Computed values

TPSS gives Ga3PtBa (No. 107) a density of states within about 0.4 eV of the Fermi energy of 0.495 states/eV per atom.
HSE06 predicts that PdCuTa10 (No. 2) has an average volume per atom of 17.4 A^3/atom.